| crystal | space group | system | theory | remark | result |
|---|---|---|---|---|---|
| bare Ru(0001) | - | reaction HfCp(OMe)3 → Hf(C5H5)(OMe)2* + OMe* (HfCp(OMe)3 = (cyclopentadienyl)trimethoxohafnium) at a full inhibitor layer of butanethiol (bound by BuSH → C4H9S* + ½ H2; 5.7 per nm²), 1.57 nm² cell | r²SCAN+rVV10 | not checked against measurements; a structure isn't fully relaxed; from a constrained structure, not a true saddle | transition-state energy relative to the separated reactants 6.35 eV; surface reaction barrier starting from the adsorbed state 6.90 eV; inhibitor-induced shift in transition-state energy (inhibited minus uninhibited surface, each at its best site) 8.79 eV |
| InGaZnO4 quenched into the amorphous state at 270 K ps⁻¹ | - | O atom (bonded to 2 In and 2 Zn; 2.89 Å from the defect) at an O vacancy holding two H (charge +2; as one H on metal and a hydroxyl; the missing O was bonded to 2 Ga and 1 Zn; nearest metals Ga at 1.8 Å, Zn at 1.9 Å, Ga at 2.4 Å, In at 2.8 Å and Zn at 3.6 Å) | LAK on r²SCAN geometries | such values missed their lab check; a learned potential made the glass; includes a lasting rearrangement of the glass | ¹⁷O QCC (C_Q) 1.25 MHz |
| the gas-phase dissociation HfCl4(SMe2)⁺ → HfCl4 + Me2S⁺ | - | - | ωB97M-V//ωB97X-D3(BJ) | not checked against measurements | energy of dissociation at 0 K 0.32 eV |
| 1L-MoS2 | - | one impact of a neutral 15 eV Ar atom, incident along the normal, on a line that passes 1.44 Å from S at the top and 1.89 Å from S at the top, slab at 0 K, at the moment of the greatest force on the projectile | RPBE on r²SCAN geometries | not checked against measurements; one trajectory, not a mean | E_pot relative to the resting slab plus the isolated projectile 8.08 eV |
| clean W(110) surface | - | Cl atom (bonded to Si, and to W of the surface) of intact adsorbed SiMe3Cl, adsorbed at a surface density of 0.88 × 10¹⁴ per cm² | r²SCAN+rVV10 | at best metastable, as a reacted form is lower | chlorine–silicon bond length 2.15 angstrom; bond length between adsorbate Cl and surface W 2.64 angstrom; height along the surface normal, measured from the adsorbate-free slab's topmost heavy atom 2.7 angstrom |
| 8-formula-unit SrTiO3 perovskite supercell with 4 Ba substituted for Sr | - | one quasi-random cell, (001) film clamped to the lattice of SrVO3, space group P42mc, pseudocubic axes a ≤ b | LDA | not checked against measurements; for one orientation of the dopants; the cell is polar, so this may be a frozen ferroelectric's response; omits the quantum motion that keeps real SrTiO3 non-polar; includes local shifts around the defects | point-charge polarization with formal ionic charges 35.2 μC/cm² |
| vacant Ta site on the Si/Ta-terminated (101) facet of Ta2Si (structure type CuAl2) | - | unreconstructed surface, lowest-energy termination | r²SCAN | not checked against measurements; a lower path may exist; uses lower magnetic states in which it wasn't relaxed; this ideal face wouldn't be stable in equilibrium | harmonic TST attempt frequency for the hop across [-1-11] 19 THz; ν_imag at the saddle point (magnitude), across [-1-11] 2.0 THz |
| amorphous SiO2 with 4.1 OH per nm² | - | adsorbed product of the step O-H* + O-Zr(C5H5)(NMe2)2* → (O)2Zr(C5H5)(NMe2)* + HNMe2 (earlier: ZrCp(NMe2)3 binds at O-H and loses NMe2 as HNMe2), coverage 0.69 per nm² | r²SCAN on r²SCAN+rVV10 geometries | one small patch, and a learned potential made the glass; the surface is metastable, as it has a lower form; the product may have lower forms | vacuum-level shift upon adsorption (vs. the adsorbate-free surface) -0.76 eV |
| amorphous multicomponent oxide with In, Ga and Zn cations in a mole ratio of 3:1:2 | - | Zn atom (neighbours O at 1.98, 2.00, 2.01 and 2.06 Å; H at 1.84 Å; nearest metal In at 2.91 Å; 1.84 Å from the defect) at interstitial H (charge 0; as H on metal; nearest metals Zn at 1.8 Å, In at 2.3 Å, In at 2.8 Å, Zn at 3.0 Å and Ga at 3.1 Å) | r²SCAN | a learned potential made the glass; the structure isn't a minimum in HSE06; this form is never the stable one in HSE06 | atomic s spin population ρs in the PAW sphere -0.010 electrons; p-projected spin density integrated over the atomic PAW sphere -0.005 electrons; d-orbital spin population in the atom's PAW sphere 0.050 electrons |
| reaction TaO2Br(g) + e⁻ → TaO2⁻(g) + Br(g) | - | - | ωB97M-V//ωB97X-D3(BJ) | not checked against measurements | thermochemical threshold at 0 K 1.63 eV |
| layered hexagonal (held flat) AlN with Mg on 12.5% of the cation sites and Zr on 12.5% of the cation sites | - | stress-free, one quasi-random Al36Mg6Zr6N48 cell | r²SCAN+rVV10 | - | mean net Bader charge of Al 2.52 e; mean net Bader charge of Zr 2.31 e; mean net Bader charge of Mg 1.71 e; mean net Bader charge of N -2.39 e |
| N2_ads → 2 N_ads on Mo(110) (NH precoverage = 7.1 nm⁻²) | - | A = 1.12 nm² | r²SCAN+rVV10//rev-vdW-DF2 | the same calculation in rev-vdW-DF2 missed its lab check on clean surfaces' barriers; the layer has a lower arrangement that the search missed; the layer rearranges into a higher form than its reference, and a lower one may exist; the search may have missed a lower arrangement of the layer; any barrier to entering the layer is left out | transition-state energy referenced to the vapour-phase reactant -0.44 eV |
| amorphous In-Ga oxide (In:Ga = 1:2) | - | O atom (bonded to 1 In and 2 Ga; 2.89 Å from the defect) at an O vacancy (charge 0; the missing O was bonded to 4 Ga; nearest metals Ga at 1.8 Å, Ga at 2.1 Å, Ga at 2.3 Å, Ga at 2.3 Å and Ga at 3.2 Å) | r²SCAN | not checked against measurements; a learned potential made the glass; with the core hole its sign may differ | O 1s XPS binding energy shift (initial-state approximation) referenced to the mean of all O sites in the defect-free film -0.28 eV; change in the atom's initial-state O 1s binding energy on introducing the defect -0.11 eV |
| gas-phase reaction CHCCHCHCCH → CHCCHCHCC + H | - | - | CCSD(T)//PBE0-D3(BJ) | not checked against measurements | reaction enthalpy ΔrH at T = 298 K 542.7 kJ/mol |
| pair of neutral Fe and I atoms in vacuum | - | lowest electronic state found, unrestricted calculation | scalar-relativistic MP2 | less sure, as one determinant describes the pair poorly; unlike r2SCAN's | number of unpaired electrons (nα − nβ) at r = 2.2 Å 5 |
| polar orthorhombic (Pca21) ZrO2 with Y on 6.25% of the cation sites, Ti on 3.12% of the cation sites and compensating vacancies on 1.56% of the O sites | - | stress-free, one quasi-random Zr29Y2TiO63 cell, uniform polarization reversal through the tetragonal structure | r²SCAN | the same calculation in r2SCAN+rVV10 missed its lab check; real films switch at far lower fields | intrinsic coercive field from the maximum slope of the switching path, forward 6.9 MV/cm; Ec,int from the path's maximum slope, backward direction 6.4 MV/cm |
| α-Al2O3 | - | H dopant on an O site (H_O) | G0W0 from r²SCAN + r²SCAN relaxation energies | the carriers may be the host's own; a charge may not be stable; the host's gap may be too narrow; the carriers probably lie mostly on the host's atoms; not converged with the cell's size; not checked against measurements | transition level ε(+1/0) measured from the VBM 8.01 eV; transition level ε(0/-1) measured from the VBM 7.72 eV |
| reaction TiCpCl* → TiCl* + (Cp)* on Si-terminated C54-TiSi2(111) | - | - | RPBE//rev-vdW-DF2 | the saddle is mainly another motion than the bond's breaking | activation barrier relative to the adsorbed reactant 1.20 eV |
| ZrHfO4 | P-1, No. 2 | interstitial Li atom (Li_i), ordered alloy, chemical potentials referenced to the elemental phases | r²SCAN with HSE06 band edges | a lower state may be missing; not checked against measurements | defect formation energy E^f for a mid-gap Fermi level -1.17 eV; energetically most favorable charge state, Fermi level halfway between VBM and CBM 1 e |
| HF-dosed hydroxylated m-ZrO2(-111), 4.5 bridging OH/nm² before dosing and 0.8 HF/nm² adsorbed | - | cell area 1.33 nm² | r²SCAN+rVV10 | a rebuilt layer, which a real surface needn't reach | mean net atomic charge (Bader) before modification, surface Zr that gains 1 added F neighbors 2.67 e; ⟨q_Bader⟩ after modification, surface Zr coordinated by 1 added F 2.70 e; starting mean length of the surviving Zr–O back bonds at surface Zr to which 1 added F will be bonded 2.177 angstrom; dbb(Zr–O), mean over intact back bonds, after modification, surface Zr bonded to 1 added F 2.180 angstrom |
| α-quartz GeO2 | - | vacancy–F defect pair (Va_O–F_O), at the global minimum of its migration energy profile | r²SCAN | a rival form or path lies close; not checked against measurements | relaxation volume for q = +1, EF at the VBM -10.2 Å^3; ΔV_rel (q = +1, EF = EC) -3.6 Å^3 |
| Ni2Si | Pnma, No. 62 | Ni on the Si site (Ni_Si) | RPBE + dilute-defect thermodynamics | not checked against measurements | low-temperature effective formation energy at exact stoichiometry 0.83 eV |
| TiN | Fm-3m, No. 225 | Ta_Ti at the unstable stacking fault along the 1/2[1-10] slip path on (110) | RPBE on r²SCAN geometries | not checked against measurements | E_seg at the site nearest the fault plane, negative for binding -0.101 eV |
| zinc-blende GeSi | F-43m | Fe on Ge's site, ordered model, neutral, 1e20 defects/cm³ | HSE06 (partly with r²SCAN force constants) + T-matrix and Boltzmann transport | the same calculation in r2SCAN missed its lab check; from a small supercell, whose images affect the defect strongly; the real, disordered material conducts heat much less well | mean phonon-defect scattering rate at 0.5 THz (mass perturbation only) 0.00050 ns⁻¹; mean phonon-defect scattering rate at 1 THz (mass perturbation only) 0.0085 ns⁻¹; mean phonon-defect scattering rate at 1.5 THz (mass perturbation only) 0.048 ns⁻¹; mean phonon-defect scattering rate at 2 THz (mass perturbation only) 0.19 ns⁻¹; mean phonon-defect scattering rate at 3 THz (mass perturbation only) 2.6 ns⁻¹; mean phonon-defect scattering rate at 4 THz (mass perturbation only) 6.7 ns⁻¹ |
| In-Ga-O in the amorphous phase (In:Ga at. ratio 1:1) | - | O atom (bonded to 2 In and 1 Ga at 1.83 to 2.10 Å), defect-free quenched configuration #4 | HSE06 on r²SCAN geometries | such values missed their lab check; a learned potential made the glass | ¹⁷O QCC (C_Q) 5.17 MHz |
| MoSi2 | - | ledge along [1-10] on the (110)-oriented surface, C11b structure, unreconstructed, one layer high, from the vicinal (2 2 -1) surface with terraces 15.6 Å wide, third lowest-energy edge termination in PBEsol at midway chemical potentials, whose least coordinated atom is Mo with 5 neighbours, with 1 fewer Si atom per period than the crystal and its terraces would have, for the Si atom with 7 neighbours within 3.13 Å | PBEsol | - | outward relaxation perpendicular to the vicinal surface relative to the bulk-terminated position -0.08 angstrom; average bond length change relative to bulk -1.1 % |
| Rh | Fm-3m | Ti on Rh's site at the 1/2⟨110⟩ edge dislocation, Burgers vector 1/2⟨110⟩, line along ⟨112⟩, glide plane (111), one defect per 9.3 Å of line | PBEsol | - | bulk value of the shortest Ti bond length 2.66 angstrom; Löwdin atomic charge on Ti (bulk) 0.39 e |
| [Sc(NH3)(OH)(H2O)4]2+ in water | - | octahedral, S = 0 | ωB97M-V/SMD//B3LYP-D4 with 12 explicit outer waters | - | net IAO charge on the outer-sphere waters 0.61 e |
| substitutional Ge on the W site in amorphous WN | - | unweighted average over sites | RPBE on r²SCAN geometries | not checked against measurements; a learned potential made the glass | ΔE_sub, reference: bulk Ge, bulk W 1.59 eV |
| Al in place of one N atom in the top plane of the N-terminated ε-TaN(10-11) surface | - | structural relaxation displaces aluminum from the site | r²SCAN+rVV10 on rescaled rev-vdW-DF2 geometries | the same calculation in rev-vdW-DF2 missed its lab check on pure metals; metastable, as the impurity lies lower away from the site | substitution energy (Al taken from solid Al, N returned to gaseous NH3 minus 3/2 H2) 2.17 eV; seg. energy (ref. like site at depth 4.8 Å, negative favors this site) -6.35 eV |
| bixbyite In2O3 | - | N–Al defect pair (N_O–Al_In), lowest-energy configuration for each charge state | r²SCAN | not checked against measurements | transition level ε(+2/+1) measured from the VBM 1.08 eV; pressure coefficient of the energy separation from the VBM up to the (+2/+1) level -43 meV/GPa; linear pressure coefficient of E_CBM − ε(+2/+1) 76 meV/GPa |
| dissociative electron capture by gaseous HfF3Cl to give HfF2Cl + F⁻ | - | - | B2GP-PLYP-D3(BJ)//ωB97X-D3(BJ) | not checked against measurements | thermochemical threshold at 0 K 3.54 eV |